Computed values

Crystal; Space group; System; Method; Remark; Fluorine adsorption energy ΔE_ads per adatom (referenced to ½ F2, negative if favorable, without zero-point correction) [eV]
cubic copper; Fm-3m; substrate-free layer, 1.14 nm thick, parallel to the (110) plane, 9 atomic layers thick, top surface covered by an ordered fluorine overlayer at 5.5 atoms nm⁻²; RPBE on rescaled r²SCAN geometries; not checked against measurements; -2.94